| compound | case | theory | remark | result |
|---|---|---|---|---|
| HCOOH(ads) → CHOH(ads) + O(ads) on Ir(211) with 1.6 nm⁻² of preadsorbed hexafluoroacetylacetonate | 1.82 nm² cell, hfac: hexafluoroacetylacetonate | rev-vdW-DF2 | this method missed its lab check on clean surfaces' barriers | intrinsic activation energy of the surface step, from the adsorbed reactant 0.98 eV; E_a,rev (from separately adsorbed products) 1.09 eV |
| H loss from SiHCl3* to give SiCl3* and H* on the Si-terminated (110) facet of Mo3Si already carrying 16.3 O adatoms per nm² | supercell area of 1.35 nm² | rev-vdW-DF2 | this method missed its lab check on clean surfaces' barriers; the surface itself rearranges; the layer rearranges into a lower form than its reference; counts from the reactant's rearranged layer; the top may be too high, as its layer is in a higher form than the reactant's; the search may have missed a lower arrangement of the layer; may include a further rebuilding of the surface; only an estimate, as no saddle converged | intrinsic activation energy of the surface step, from the adsorbed reactant 1.21 eV |
| dissociation step *Ru(CO)5 → *Ru(CO)4 + *CO on H/Ru(0001) with 7.5 H atoms per nm² already on the surface | supercell area of 1.59 nm² | r2SCAN+rVV10//rev-vdW-DF2 | the same calculation in rev-vdW-DF2 missed its lab check on clean surfaces' barriers; a ligand is bound by another atom than usual; it may split as it lands | intrinsic activation energy of the surface step, from the adsorbed reactant 0.24 eV |
| reaction H2* → 2 H* on Al-terminated NiAl(100) | - | RPBE//rev-vdW-DF2 | - | intrinsic activation energy of the surface step, from the adsorbed reactant 0.32 eV; E_TS − E(gas-phase reactant) 0.32 eV |
| reaction MoH2Cp2* → MoH2(cyclo[CCHCHCHCH])(Cp)* + H* on Mo(110) precovered with 11.4 O per nm² | supercell area of 1.75 nm² | r2SCAN+rVV10//rev-vdW-DF2 | the same calculation in rev-vdW-DF2 missed its lab check on clean surfaces' barriers; an adsorbate's ring lies on the surface, and has nearly left its metal; the layer has a lower arrangement that the search missed; the barrier may be far too high, as the path may not begin at the reactant's lowest pose | intrinsic activation energy of the surface step, from the adsorbed reactant 1.00 eV |
| the reaction Ni(CH2CHCH2)2* → Ni(CH2CHCH2)* + CH2CHCH2* on Ni/Si-terminated NiSi(111) precovered with 2.6 Si per nm² | 1.16 nm² cell | r2SCAN+rVV10//rev-vdW-DF2 | the same calculation in rev-vdW-DF2 missed its lab check on clean surfaces' barriers | intrinsic activation energy of the surface step, from the adsorbed reactant 0.46 eV; E_TS − E(gas-phase reactant) -1.51 eV; coverage-induced shift of the transition-state energy from its clean-surface value, both relative to the gas phase 1.41 eV |
| dissociation of adsorbed cyclo[CH(O)CHCHCHCH] into cyclo[CCHCH(O)CHCH]* and H* on Rh(100) | - | rev-vdW-DF2 | this method missed its lab check | intrinsic activation energy of the surface step, from the adsorbed reactant 0.90 eV |
| reaction Al(dmap)(CH3)2* → Al(dmap)(CH3)* + CH3* on Al-terminated Ni2Al3(10-11) | dmap: 1-dimethylamino-2-propoxide | r2SCAN+rVV10//rev-vdW-DF2 | the same calculation in rev-vdW-DF2 missed its lab check; the saddle has no imaginary mode on a rigid slab | intrinsic activation energy of the surface step, from the adsorbed reactant 0.26 eV; E_TS − E(gas-phase reactant) -1.37 eV |